DFT results

SiHCl3 adsorbed on Si/Ti-terminated C54-TiSi2(131) (axes a < b < c) / rev-vdW-DF2 (remark: this method missed its lab check) / adsorption energy (negative if bound) -0.97 eV / formation energy (against HCl(g), SiH4(g) and H2(g)) -3.39 eV
MoO2I2 adsorbed on Mo(110) precovered with 10.7 O per nm², 1.12 nm² cell / RPBE//rev-vdW-DF2 (remark: the same calculation in rev-vdW-DF2 missed its lab check on clean surfaces; the layer rearranges into a higher form than its reference, and a lower one may exist; it may split as it lands; the layer has a lower arrangement that the search missed) / adsorption energy (negative if bound) -0.94 eV / change in adsorption energy from the clean surface (positive if weaker) 3.07 eV
AlEt3 adsorbed on hydroxylated monoclinic ZrO2(-111), with 4.5 bridging OH per nm², coverage 0.75 per nm², intact / HSE06-D3//r2SCAN+rVV10 (remark: not checked against measurements; counts from the monomer, though the vapour can be largely dimers; a bond of the surface opens) / adsorption energy (negative if bound) -2.46 eV
HI adsorbed on α-cristobalite SiO2(101) with 4.9 single silanols per nm², coverage 0.61 per nm², intact / rev-vdW-DF2//r2SCAN+rVV10 (remark: the same calculation in r2SCAN+rVV10 missed its lab check) / adsorption energy (negative if bound) -0.32 eV
HF adsorbed on amorphous Si3N4 with 4.3 F and 4.3 NH per nm², coverage 0.86 per nm², intact / r2SCAN+rVV10 (remark: not checked against measurements; one small patch, and a learned potential made the glass; the surface is metastable, as it has a lower form) / adsorption energy (negative if bound) -0.62 eV
BuNH2 adsorbed on amorphous Al2O3 with 7.2 OH per nm², coverage 0.90 per nm², intact / HSE06-D3//r2SCAN+rVV10 (remark: not checked against measurements; one small patch, and a learned potential made the glass; the surface is metastable, as it has a lower form) / adsorption energy (negative if bound) -1.69 eV
trimethyl(pyrrolidino)silane adsorbed on bare Ru(0001), coverage 0.99 per nm², intact / vdW-DF2 (remark: the same calculation in r2SCAN+rVV10 missed its lab check) / adsorption energy (negative if bound) -0.78 eV
IrF6 on Al/Ir(211) at an Al precoverage of 3.7 atoms/nm², 1.09 nm² cell / rev-vdW-DF2 (remark: this method missed its lab check on clean surfaces; the surface itself rearranges; it may split as it lands) / adsorption energy (negative if bound) -5.51 eV